{"formula": "4H-carborundum", "sg": "#186", "case": "Mn at the C position, 4H polytype, quasi-cubic (k) C site, charge +2, 3 unpaired electrons, Mn relaxed off the site, like an interstitial beside a vacancy", "xc": "r²SCAN", "Mn–Si distance (4th nearest Si among the neighbors of Mn and of its original site) [Å]": 3.32, "Mn–Si bond-stretching force constant (4th closest Si atom among the neighbours of Mn and of its original site) [eV/Å²]": -1.2}